Task: estimate the r2SCAN meta-GGA result for Au2 Ti2 Zn1 (No. 139).
Answer: shear modulus 42 GPa and Young's modulus of elasticity 116 GPa